First-principles data

Q: What does optB86b-vdW on r2SCAN geometries give for an interstitial Mn atom (Mn_{i}) in Ti (titanium) (space group P63/mmc, No. 194) (remark: not checked against measurements)?
A: The dissolution energy of Mn, referenced to bulk Mn is 1.19 eV.

Q: What does r²SCAN give for Sb interstitial in a-InGaZnO4 (charge +5, Fermi level at mid-gap, mean over cells' lowest sites) (remark: not checked against measurements; a learned potential made the glass)?
A: The E_sol (ref. bulk Sb) is -1.64 eV and the solution energy relative to a free Sb atom is -4.18 eV.

Task: estimate the HISS result for Si on Hf's site in monoclinic HfO2 (space group P21/c) (net spin 0 μB at charge 0 and 1 μB at charge -1, in a metastable form at charge 0) (remark: this method missed its lab check).
Answer: acceptor level (0/1-) above E_v 5.26 eV and acceptor level (0/1-) below E_c 1.31 eV

Q: What does rev-vdW-DF2//r2SCAN+rVV10 give for an inhibitor layer of benzoic acid (bound by PhCOOH → C7H5O2* + ½ H2) on Cu(111) (clean surface) (1.48 nm² cell) (remark: r2SCAN+rVV10 missed its lab check on layers' densities and losses)?
A: The differential adsorption reaction energy per molecule, 4 → 4.7 molecules/nm² (negative = exothermic) is -0.88 eV, the differential adsorption reaction energy per molecule, 4.7 → 5.4 molecules/nm² (negative = exothermic) is -0.04 eV and the differential adsorption reaction energy per molecule, 5.4 → 6.1 molecules/nm² (negative = exothermic) is 2.63 eV.

Q: What does harmonic transition-state theory on optB88-vdW//rev-vdW-DF2 give for the elementary step C2H2* + O* → CHC* + OH* on Pt(111) (remark: the same calculation in rev-vdW-DF2 missed its lab check on barriers)?
A: The log10 of the forward rate coefficient in s⁻¹ per surface site at 200 °C, for unit coverages of the reactants is -1.2, the log10 of the forward rate coefficient in s⁻¹ per surface site at 300 °C, for unit coverages of the reactants is 1.4, the log10 of the forward rate coefficient in s⁻¹ per surface site at 400 °C, for unit coverages of the reactants is 3.2 and the log10 of the reverse rate coefficient in s⁻¹ per surface site at 300 °C, for unit coverages of the reacting species is 6.8.

Q: What does RPBE ΔSCF on r2SCAN+rVV10 geometries give for a surface Co atom (bonded to 9 Co, and to Hf of the adsorbate; 0.2 Å below the adsorbate-free surface's top heavy atom) beside intact adsorbed HfCl4 on bare Co(0001) slab (coverage 1.19 per nm²) (remark: its lab check passed, but had no case like this; about the mean of a spin-split line)?
A: The Co 2p3/2 binding energy shift relative to the substrate peak is 0.07 eV.

Task: estimate the transition-state theory on rev-vdW-DF2//r2SCAN+rVV10 result for the reaction AlEt3 → C6H14Al* + H* (by C-H scission; AlEt3 = triethylaluminium) at a full inhibitor layer of butanethiol (bound by BuSH → C4H9S* + ½ H2; 5.9 per nm²) on Mo(110) (clean surface) (1.54 nm² cell, gas at 10 Pa) (remark: not checked against measurements; a structure isn't fully relaxed; from a constrained structure, not a true saddle; the final products' energy is unknown; the inhibitors move aside, over an unknown barrier; with estimated vibrations).
Answer: log10 of the site-normalized net reaction rate in s⁻¹ at 150 °C, with competing channels neglected -34.5, log10 of the site-normalized net reaction rate in s⁻¹ at 250 °C, with competing channels neglected -28.5 and log10 of the site-normalized net reaction rate in s⁻¹ at 350 °C, with competing channels neglected -24.3

Task: estimate the HSE06 (partly with r2SCAN force constants) + T-matrix and Boltzmann transport result for Ga-site Pt (Pt_{Ga}) in GaN (gallium nitride) (neutral, 3 unpaired electrons, 1e20 defects/cm³) (remark: the same calculation in r2SCAN missed its lab check; leaves out scattering by the defect's spin or reorientation).
Answer: in-plane (⊥ c) lattice thermal conductivity at room temperature 97.2 W/m·K and phonon thermal conductivity parallel to the c-axis at room temperature 95.0 W/m·K

Q: What does ωB97M-V//ωB97X-D3(BJ) give for the gas-phase dissociation WO2Me⁻ → WO2 + CH3⁻ (remark: not checked against measurements; spin-contaminated)?
A: The ΔE_diss(0 K) is 5.36 eV.

Q: What does r2SCAN with semicore states give for a Ga atom (bonded to 4 O at 1.83 to 1.89 Å) in low-density a-InGaZnO4 (ρ = 5.24 g/cm³) (defect-free, quenched sample 8) (remark: such values missed their lab check; a learned potential made the glass)?
A: The C_Q(⁷¹Ga) is 16.5 MHz.

Task: estimate the r²SCAN result for an O atom (bonded to 4 In; 2.35 Å from the defect) at interstitial H (charge -1; as H on metal; nearest metals In at 1.8 Å, In at 2.0 Å, In at 2.8 Å, In at 3.0 Å and In at 3.4 Å) in amorphous In-Ga-Zn oxide (In:Ga:Zn = 3:1:2) (remark: not checked against measurements; a learned potential made the glass; usually not the lowest form at this charge; includes a lasting rearrangement of the glass; without the cell's charged background, about 0.2 eV higher per unit of positive charge; with the core hole its sign may differ).
Answer: O 1s XPS binding energy shift (initial-state approximation) referenced to the mean of all O sites in the defect-free film 0.02 eV and O 1s BE shift (initial state only, same atom, defective minus pristine) -0.35 eV

Q: What does HSE06 give for Hf-site Al complexed with a missing O atom (Al_{Hf}–V_{O}) in ordered Hf0.5Zr0.5O2 (space group Pc, No. 7) (polar orthorhombic phase, Hf and Zr in alternate (001) planes, charge 0, spin 1/2, on the O site with 2 Hf and 2 Zr at a mean 2.19 Å, about C1 symmetry, nucleus: Zr with 6 O at 2.04 to 2.28 Å, 3.45 Å from the atom with the most spin) (remark: hardly checked against measurements for such a metal; much of the isotropic part may be the PAW potential's error; the isotropic part is numerically unsure by about 3 MHz; the orbital term is left out, and may be large; the isotropic part lacks core polarization)?
A: The a_iso(⁹¹Zr) is -6.04 MHz.